First-principles data

clean GaN(10-10), band of the O-H stretch of OH bonded to Ga (one mode per cell) at the reacting site after the step H2O(g) → OH* + H* (at two bonded surface atoms (bare Ga and bare N)), 1.3 nm² per periodic cell | PBEsol (remark: the product may have lower forms) | d_avg of the bonds involved in the stretching mode: 0.978 Å
a-SiO2 terminated by OH at an areal density of 4.1 nm⁻², band of the antisymmetric C-H stretch of CH3 bonded to Si (4 modes per cell) at the reacting site after the step O-H* + SiMe3Cl → O-SiMe2Cl* + CH4, 1.5 nm² per periodic cell | PBEsol (remark: one small patch, and a learned potential made the glass; the product may have lower forms) | d_avg of the bonds involved in the stretching mode: 1.103 Å